Calculated properties

| Formula | Symmetry | Case | Functional | Remark | Result |
|---|---|---|---|---|---|
| 4H-SiC | P6_3mc | Ge on the Si site paired with Mg on the Si site, on the hexagonal site of Si and the quasi-cubic site of Si, net spin 1 μB at charge -1 and 0 μB at charge -2 | DFT (r2SCAN) | the pair isn't bound at some charges | mass-weighted displacement ΔQ between the charge states (-1/-2) 0.71 amu^½ Å; largest displacement of an atom between the charge states (-1/-2) 0.06 Å |
| AlHCp adsorbed on Al/Cu-terminated θ-CuAl2(101) | - | - | rev-vdW-DF2 | some starts fell apart, so it may be short-lived | net Bader charge on the adsorbate 0.07 e; work function change on adsorption (one adsorbate per 1.41 nm²) -0.50 eV; highest harmonic wavenumber of the adsorbate 3154 cm-1 |
| stepped V(110) surface with a single Rh adatom at a close-packed step | - | - | transition-state theory on PBEsol | the same calculation in r2SCAN+rVV10 missed its lab check on barriers; the adatom is metastable, as it's lower once it enters or rearranges the surface | rate per path of hopping along the step's foot (25 °C) 880000 s⁻¹; rate per path of hopping along the step's foot (100 °C) 1.7e+07 s⁻¹; rate per path of hopping along the step's foot (250 °C) 4.9e+08 s⁻¹; rate per path of hopping along the step's foot (400 °C) 3.1e+09 s⁻¹ |
| SiO2 layer on the (001) surface of silicon | - | Si atom (bonded to 1 H at 1.51 Å and 3 Si at 2.32 to 2.35 Å; bonded to the added H; 2.2 Å into the Si from the interface) at In on Si's site with added H (charge 0; 3.2 Å into the Si from the interface) in a stack | HSE06 ΔSCF | atoms' shifts narrowly missed their lab check; one small model of the interface; the frozen core made Si's shifts 12% too large in test molecules | core-level Si 2p binding-energy shift (relative to the same atom without the defect) 0.38 eV |